Calculated properties

When O at an interstitial site in amorphous InGaZnO4 formed by cooling at 270 K/ps (at a site where it rests at charge 0 as a peroxide ion, with O bonded to Zn at 2.01 Å, Zn at 2.05 Å, In at 2.34 Å, and O bonded to Zn at 2.06 Å, Ga at 2.14 Å) is calculated with DFT (r2SCAN) (remark: a learned potential made the glass; not checked against measurements, and a related check on crystals missed; the RPA puts such levels lower in energy; one site in one model; includes a lasting rearrangement of the glass), the (0/2−) CTL below the CBM is 0.83 eV.
When a Cu interstitial defect in rhombohedral LN [R3c] is calculated with hybrid DFT (HSE06) (remark: a lower state may be missing; less sure for a partly filled d or f shell; the host's gap is unsure; the guest may have taken a host atom's site; this method missed its lab check), the (+/0) CTL below the CBM is 0.63 eV.
We ran DFT (r2SCAN) on F on O's site in amorphous Ga-Zn oxide (Ga:Zn = 2:1) (at an O site originally bonded to Ga at 1.89 Å, Ga at 1.93 Å, Ga at 1.96 Å) (remark: a learned potential made the glass; not checked against measurements; one site in one model; one of its charges may have a lower form; includes a lasting rearrangement of the glass) and found that its (+/−) CTL below the CBM is -0.29 eV.
We ran HISS on a substitutional nitrogen impurity (N_O) in amorphous In-Ga-Zn-O of composition In:Ga:Zn = 2:3:1 (at an O site originally bonded to Ga at 1.81 Å, Ga at 1.87 Å, In at 2.25 Å) (remark: a learned potential made the glass; not checked against measurements, and a related check on crystals missed; a single hole may be bound too weakly; one site in one model) and found that its (+/0) CTL below the CBM is 1.36 eV and its (+/0) CTL above the VBM is 2.21 eV.